Simulation summary

r2SCAN+rVV10 predicts that a T-phase (P42/nmc) Hf0.5Zr0.5O2 (100) film with 12 layers of metal ions and vacuum on both sides (indexed with a = 3.6 Å, b = 3.6 Å, c = 5.2 Å, alternating Hf/Zr layers, no adsorbates) (remark: not checked against measurements) has a diagonal component of the surface stress tensor along the 5.18 Å cell edge (tension positive) of -6.37 N/m and an unsigned shear surface stress along the cell's 5.18 Å side of 0.13 N/m.